First-principles data

[r²SCAN] SnSi6C in Cm: calculated electronic band gap = 0.00 eV
[HSE06] (100)-oriented Lu2MgGe2 surface in P4/mbm, film thickness 14.1 Å: calculated electronic band gap = 0.00 eV
[HSE06] BaAgF6 in C2/m, (010) surface, 3.8 Å film: calculated electronic band gap = 0.00 eV
[LAK] LaCu2Si2 in Fmmm: calculated electronic band gap = 0.00 eV [measured: LaCu2Si2 (ThCr2Si2 type, I4/mmm): band gap = 0 eV (a metal, no gap)]
[r²SCAN] Ba2PN3 in Cmcm, (110) surface, 10.9 Å film: calculated electronic band gap = 1.11 eV
[PBEsol] Zr2Sn in Pnma, (001) surface, 4.6 Å film: calculated electronic band gap = 0.00 eV
[HSE06] Au3Pd5 in Cmmm: calculated electronic band gap = 0.00 eV
[HSE06] (010)-oriented InAgMg2Se4 surface in Cm, film thickness 10.6 Å: calculated electronic band gap = 1.92 eV
[HSE06] (100)-oriented SnCs2Cl2I2 surface in I4/mmm, film thickness 5.5 Å: calculated electronic band gap = 3.49 eV [measured: bulk SnCs2Cl2I2 (I4/mmm): optical gap = 2.62 eV (powder, diffuse reflectance)]
[PBEsol] (10-10)-oriented Pb6STe5 surface in P-3m1, film thickness 7.8 Å: calculated electronic band gap = 0.45 eV
[HISS] (100)-oriented Sn4FeMn surface in I422, film thickness 12.9 Å: calculated electronic band gap = 0.00 eV
[r²SCAN] (001)-oriented ZnLa2Ca surface in Immm, film thickness 18.4 Å: calculated electronic band gap = 0.00 eV
[r²SCAN+rVV10] W2Cr3Sc in Cm: calculated electronic band gap = 0.00 eV
[HSE06] (100)-oriented TiCaN2 surface in Pmmn, film thickness 7.2 Å: calculated electronic band gap = 2.66 eV
[HSE06] (101)-oriented MoTi4N4 surface in I4/m, film thickness 10.7 Å: calculated electronic band gap = 0.00 eV
[HSE06] (110)-oriented Ru5V4Zr surface in P4/mmm, film thickness 4.2 Å: calculated electronic band gap = 0.00 eV
[HSE06] InGa4AsP4 in C2: calculated electronic band gap = 1.96 eV
[HSE12] (101)-oriented AlTlPo2 surface in I4/mcm, film thickness 8.1 Å: calculated electronic band gap = 1.73 eV
[rMS-RPBEl] (010)-oriented SiGe surface in Pnnm, H-passivated thin film, t = 11.8 Å: calculated electronic band gap = 1.29 eV [measured: Si0.5Ge0.5 (alloy, amorphous): optical gap = 1.45 eV (film, hydrogenated a-Si,Ge:H, about 50 at.% Ge, glow discharge, Tauc plot)]
[r²SCAN+SOC] Ca2YAg in P4mm, (110) surface, 7.7 Å film: calculated electronic band gap = 0.00 eV
[r²SCAN+SOC] MoW2Nb2Ta in Cmmm: calculated electronic band gap = 0.00 eV
[PBEsol+DMFT] V2Ti, slab cut parallel to the (110) plane, ~9 Å thick, outermost Ti replaced by Zr: calculated electronic band gap = 0.00 eV
[TM] AgAuSc in I4mm: calculated electronic band gap = 0.00 eV
[HISS] (100)-oriented AgTbTe2 surface in P-42_1m, film thickness 3.5 Å (remark: not the ground state): calculated electronic band gap = 1.71 eV
[LDA] (010)-oriented TiZrHf2N2 surface in Amm2, film thickness 7.5 Å: calculated electronic band gap = 0.00 eV
[r²SCAN] (100)-oriented Ni2Pt3Co surface in C2/m, film thickness 6.5 Å: calculated electronic band gap = 0.00 eV
[HSE06] zinc tungstate in I4_1/a: calculated electronic band gap = 3.62 eV
[HSE06] magnesium orthovanadate in R-3m: calculated electronic band gap = 4.75 eV [measured: Mg3V2O8 (Cmce): optical gap = 3.85 eV (fundamental absorption boundary, optical absorption)]
[HSE06] Ta2Au in Fmmm, (100) surface, 9.1 Å film: calculated electronic band gap = 0.00 eV
[r²SCAN+SOC] (10-10)-oriented Al3PdCa2 surface in P6_3/mmc, film thickness 14.5 Å: calculated electronic band gap = 0.00 eV
[r²SCAN] Ag4Cu5 in C2/m: calculated electronic band gap = 0.00 eV
[HSE06] PtPd2Ti3Ge2Si in Amm2: calculated electronic band gap = 0.00 eV